Simulation summary

Compound & Space group & expt. & Method & Result \\
\hline
YCo$_{2}$ & P4/nmm, no. 129 & YCo2 (amorphous): saturation moment per atom = 1.07 μB (approximate, moment per Co atom) & PBE & net spin moment 0.82 μB/atom \\
PbSnO$_{2}$ & Pc, no. 7 & - & r²SCAN & ε$_{elec}$ from r2SCAN 6.08 \\
LiYScIr & F-43m, no. 216 & - & r²SCAN & volumetric mass density 7.21 g/cm³; energy relative to the most stable decomposition products 28 meV/atom; atomisation energy per atom 4.83 eV/atom; electronic density of states at the Fermi level N(E$_{F}$) 0.55 per eV per atom \\
SrHo$_{2}$O$_{4}$ & Pnma, no. 62 & - & HSE06 & average volume per atom 14.4 Å³/atom \\